At the r²SCAN level, Ba15SrBi8Al8O48 [#216] shows a D_calc of 7.46 g/cm3, a decomposition energy ΔE_d (compound minus competing phases) of 36 meV atom⁻¹ and an energy of cohesion of 5.14 eV per atom.
At the r²SCAN level, KCuS2 [C2/c] shows a D_calc of 2.55 g/cm3, a decomposition energy ΔE_d (compound minus competing phases) of 187 meV atom⁻¹ and an energy of cohesion of 3.22 eV per atom.
According to r²SCAN, Sc4SnS8 [C2/m] has a D_calc of 3.16 g/cm3 and a decomposition energy ΔE_d (compound minus competing phases) of 35 meV atom⁻¹.
At the r2SCAN+rVV10 level, bismuth antimonide (BiSb) [#186] shows a D_calc of 6.27 g/cm3, a decomposition energy ΔE_d (compound minus competing phases) of 157 meV atom⁻¹ and an energy of cohesion of 2.51 eV per atom. In the lab, BiSb (R-3m) shows a density of 8.392 g/cm³ (284.15 K, specific gravity of Bi-Sb alloy).
According to r²SCAN, Al2SiB2 [#156] has a D_calc of 2.94 g/cm3, an energy of cohesion of 4.73 eV per atom and a density of states at the Fermi level of 0.081 per eV per atom.
According to r2SCAN+rVV10, PbBiHfO4Cl [#14] has a D_calc of 8.84 g/cm3, a decomposition energy ΔE_d (compound minus competing phases) of 100 meV atom⁻¹ and an energy of cohesion of 5.41 eV per atom.
At the r²SCAN level, InSi4P [#5] shows a D_calc of 3.05 g/cm3, a decomposition energy ΔE_d (compound minus competing phases) of 290 meV atom⁻¹ and an energy of cohesion of 3.91 eV per atom.
At the r²SCAN level, Hf3Be4C5 [#166] shows a D_calc of 8.98 g/cm3, a decomposition energy ΔE_d (compound minus competing phases) of 43 meV atom⁻¹, an energy of cohesion of 6.67 eV per atom and a density of states at the Fermi level of 0.08 per eV per atom.
At the r²SCAN level, Sr3In4Ga2As6 [#186] shows a D_calc of 5.34 g/cm3, a decomposition energy ΔE_d (compound minus competing phases) of 18 meV atom⁻¹ and an energy of cohesion of 3.31 eV per atom.
At the r²SCAN level, SmN [P63mc] shows a D_calc of 7.25 g/cm3 and a decomposition energy ΔE_d (compound minus competing phases) of 81 meV atom⁻¹. When SmN (NaCl type, Fm-3m) is measured, the density is 8.495 g/cm³.
At the r²SCAN level, Ba8Hf3Zr5O24 [#166] shows a D_calc of 6.96 g/cm3, a decomposition energy ΔE_d (compound minus competing phases) of 0 meV atom⁻¹ and an energy of cohesion of 6.91 eV per atom.
According to r²SCAN, TiVON [#123] has a D_calc of 5.62 g/cm3, a decomposition energy ΔE_d (compound minus competing phases) of 141 meV atom⁻¹, an energy of cohesion of 6.27 eV per atom and a density of states at the Fermi level of 0.35 per eV per atom.
According to r2SCAN+rVV10, ZnTe [F-43m] has a D_calc of 5.70 g/cm3, a decomposition energy ΔE_d (compound minus competing phases) of -363 meV atom⁻¹ and an energy of cohesion of 2.63 eV per atom. Experiment gives it a density of 5.636 g/cm³ (300 K) and a cohesive energy of 2.4 eV per atom.
At the r²SCAN level, Mn16Ge3SbTe8 [#12] shows a D_calc of 5.25 g/cm3, a decomposition energy ΔE_d (compound minus competing phases) of 44 meV atom⁻¹, an energy of cohesion of 3.38 eV per atom and a density of states at the Fermi level of 0.31 per eV per atom.
At the r2SCAN+U level, NiPtO4 [I41md] shows a D_calc of 8.65 g/cm3, a decomposition energy ΔE_d (compound minus competing phases) of 36 meV atom⁻¹ and a density of states at the Fermi level of 0.37 per eV per atom.
According to r²SCAN, Tm2PdSi3 [#191] has a D_calc of 7.83 g/cm3, a decomposition energy ΔE_d (compound minus competing phases) of -55 meV atom⁻¹ and a density of states at the Fermi level of 0.33 per eV per atom.
According to r2SCAN+rVV10, PrTbTe2 [#166] has a D_calc of 7.52 g/cm3, a decomposition energy ΔE_d (compound minus competing phases) of 20 meV atom⁻¹ and a density of states at the Fermi level of 0.53 per eV per atom.
According to r2SCAN+U, CoAuO2 [#166] has a D_calc of 10.88 g/cm3 and a decomposition energy ΔE_d (compound minus competing phases) of -37 meV atom⁻¹.
According to r²SCAN, LaAgOTe [R-3m] has a D_calc of 6.97 g/cm3, a decomposition energy ΔE_d (compound minus competing phases) of 126 meV atom⁻¹ and an energy of cohesion of 4.96 eV per atom.
According to r²SCAN, Sc3Ti4Ge2N10 [#164] has a D_calc of 4.97 g/cm3, a decomposition energy ΔE_d (compound minus competing phases) of 34 meV atom⁻¹, an energy of cohesion of 6.08 eV per atom and a density of states at the Fermi level of 0.25 per eV per atom.
At the r²SCAN level, MgCdZnAs2 [#156] shows a D_calc of 5.58 g/cm3, a decomposition energy ΔE_d (compound minus competing phases) of 54 meV atom⁻¹ and an energy of cohesion of 2.35 eV per atom.
According to r2SCAN+rVV10, HfP2S6 [R3] has a D_calc of 3.43 g/cm3, a decomposition energy ΔE_d (compound minus competing phases) of -23 meV atom⁻¹ and an energy of cohesion of 4.37 eV per atom.
According to r²SCAN, Ta3Nb3Ga2 [R32] has a D_calc of 11.60 g/cm3, a decomposition energy ΔE_d (compound minus competing phases) of 105 meV atom⁻¹, an energy of cohesion of 6.29 eV per atom and a density of states at the Fermi level of 1.43 per eV per atom.
At the r²SCAN level, FeZnGa2 [#136] shows a D_calc of 6.90 g/cm3, a decomposition energy ΔE_d (compound minus competing phases) of 43 meV atom⁻¹, an energy of cohesion of 2.99 eV per atom and a density of states at the Fermi level of 0.08 per eV per atom.
At the r²SCAN level, Fe4Al3 [#139] shows a D_calc of 5.67 g/cm3, a decomposition energy ΔE_d (compound minus competing phases) of 38 meV atom⁻¹, an energy of cohesion of 4.40 eV per atom and a density of states at the Fermi level of 0.33 per eV per atom.
According to r²SCAN, Hf6Fe16Ga7 [I4/mmm] has a D_calc of 9.78 g/cm3, a decomposition energy ΔE_d (compound minus competing phases) of 85 meV atom⁻¹, an energy of cohesion of 4.77 eV per atom and a density of states at the Fermi level of 0.75 per eV per atom.
According to r²SCAN, IrAl4 [#65] has a D_calc of 6.10 g/cm3, a decomposition energy ΔE_d (compound minus competing phases) of 72 meV atom⁻¹, an energy of cohesion of 4.83 eV per atom and a density of states at the Fermi level of 0.23 per eV per atom.
At the r²SCAN level, Cr4C3N [P-6m2] shows a D_calc of 6.62 g/cm3, a decomposition energy ΔE_d (compound minus competing phases) of 105 meV atom⁻¹, an energy of cohesion of 5.31 eV per atom and a density of states at the Fermi level of 0.28 per eV per atom.
At the r2SCAN+rVV10 level, Y2ZnS4 thiospinel shows a D_calc of 3.77 g/cm3, a decomposition energy ΔE_d (compound minus competing phases) of 65 meV atom⁻¹ and an energy of cohesion of 5.19 eV per atom.
According to r²SCAN, CrTiN2 [I41/amd] has a D_calc of 5.76 g/cm3, a decomposition energy ΔE_d (compound minus competing phases) of 32 meV atom⁻¹, an energy of cohesion of 5.81 eV per atom and a density of states at the Fermi level of 0.25 per eV per atom.
According to r²SCAN, Sc2In8O11 [#87] has a D_calc of 5.29 g/cm3, a decomposition energy ΔE_d (compound minus competing phases) of 59 meV atom⁻¹ and an energy of cohesion of 4.82 eV per atom.
According to r2SCAN+rVV10, Tl2RhIrS4 [#166] has a D_calc of 8.61 g/cm3, a decomposition energy ΔE_d (compound minus competing phases) of 38 meV atom⁻¹, an energy of cohesion of 4.29 eV per atom and a density of states at the Fermi level of 0.16 per eV per atom.